{"compound": "ordered PbS₀.₆Se₀.₄", "space_group": "C2/m, monoclinic", "system": "(1 1 0) slab, 8.0 Å slab", "method": "GGA-PBEsol", "ionization potential [eV]": 4.66}